Computed values

Ag$_2$MgHgAs$_2$S$_6$ in P1, no. 1, +1.5% uniaxial strain along [100] | DFT-r2SCAN | distance from S to its farthest first-shell neighbor: 2.893 Å | mean ε$_{trans}$: -0.473 %
tetragonal BaTiO$_3$ in P4mm, no. 99, at 2.5 GPa | DFT-PBE | lowest Γ-point phonon frequency excluding acoustic modes (imaginary reported as negative): -130.2 cm-1
Cd2AsCl in P3m1, -1% biaxial strain in the (0001) plane | optB86b-vdW | volume: 29.3 Å3/atom
Fe$_7$Ge$_4$ in P$\bar{6}$m2, no. 187, -1% biaxial strain in the (11-20) plane | DFT-PBE | volume: 12.8 Å3/atom
FeHg2F6 in P-3m1 | PBE+U | formation enthalpy: -1.96 eV/atom
L12 Cu$_3$Ag | rVV10 (remark: doubtful) | mean Fermi velocity ⟨v$_F$⟩: 8.636 10⁵ m/s
MgZnCl4 in P2/m | GLLB-SC (remark: doubtful) | average electron effective mass: 0.51 m_e
anosovite-type Ta$_3$N$_5$, +1.6% biaxial strain in the (001) plane, other dimensions held | DFT-PBE (remark: doubtful) | hole effective mass (harmonic mean over directions): 0.486 m_e
FeCoF$_4$ in Cmmm, no. 65 | DFT-PBEsol | max. atomic spin moment m$_s$: 3.651 μB
YRe$_2$SiC in Cmcm, no. 63 | DFT-PBE (remark: doubtful: it includes the strain energy of another functional's geometry) | formation enthalpy: -0.48 eV/atom
V2O5 in Cmmm, on the lattice of Ta2O5 | DFT-PBEsol | near-Fermi-level density of states (DOS, window half-width ≈ 0.2 eV): 0.324 states/eV per atom
WMoB4 in P-6m2 | MACE-MPA-0 (machine-learned potential) | volume: 9.3 Å3/atom
K$_3$NbO$_8$ in I$\bar{4}$2m, no. 121 | DFT-PBEsol | volume: 14.6 Å3/atom
NaLiNi$_2$O$_4$ in P2/m, no. 10 | MACE-MPA-0 (machine-learned potential) (remark: without LO-TO splitting) | highest Γ-point phonon frequency: 473 cm-1
2H-SnS$_2$, -3.6% biaxial strain in the (0001) plane | r2SCAN+D3(BJ) | calculated minimum vertical band gap: 2.267 eV; vs measured: unstrained SnS2 (CdI2 type, P-3m1): smallest direct gap = 2.88 eV (single crystal, forbidden direct transitions, optical absorption)
ScAlB$_2$N$_4$ in R3m, no. 160 | DFT-PBEsol | ρ: 3.491 g/cm^3 | mean NN distance: 1.682 Å | cell parameter a: 2.891 Å | cell length c: 29.48 Å | mean distance between the scandium site and the 4 closest atoms: 1.996 Å